Calculated properties

With PBEsol, we obtain for orthorhombic Al2SSe2 (space group Imm2) an atomic volume of 23.6 Å^3/atom.

With PBEsol, we obtain for orthorhombic In6P5Sb (space group C222) a Voigt–Reuss–Hill shear modulus of 29.52 GPa, a Young's modulus (Voigt–Reuss–Hill average) of 76.35 GPa, a ν (Hill average) of 0.293, a Vickers hardness predicted by an empirical model of 4.458 GPa and a longitudinal acoustic velocity (polycrystalline average) of 4.495 km/s.

Calculations on cubic ZrPtCoAl (space group F-43m) with HSE06 (remark: not the ground state) yield a mean density of states in a window of roughly ±0.2 eV centred on EF of 0.104 states/eV per atom, a spin polarization P close to the Fermi level of 88.94 %, a Voigt–Reuss–Hill shear modulus of 75.88 GPa, a Young's modulus (Voigt–Reuss–Hill average) of 198.0 GPa, a second-order elastic constant C11 of 235.9 GPa and a second-order elastic constant C12 of 135.6 GPa.

Calculations on tetragonal La2AuSb (space group P4/mmm) with AM05 (remark: without LO-TO splitting) yield a highest phonon wavenumber at q = 0 (without LO–TO splitting) of 155 cm^-1.